Task: estimate the PBE0-D3(BJ)//ωB97X-D3(BJ) result for gaseous MoH2(EtCp)I.
Answer: ET − ES 28.8 kJ mol⁻¹